DFT results

- Si3N4 (P63/m), β-Si3N4-type structure, in tension along [10-10], other stresses relaxed: r2SCAN separation of the silicon–nitrogen neighbours most extended by the load at 12.5% applied tensile strain 1.864 Å, separation of the silicon–nitrogen neighbours most extended by the load at 15% applied tensile strain 1.904 Å, separation of the silicon–nitrogen neighbours most extended by the load at 17.5% applied tensile strain 1.952 Å, separation of the silicon–nitrogen neighbours most extended by the load at 20% applied tensile strain 2.018 Å, separation of the silicon–nitrogen neighbours most extended by the load at 21.2% applied tensile strain 2.086 Å, separation of the silicon–nitrogen neighbours most extended by the load at 21.6% applied tensile strain 2.104 Å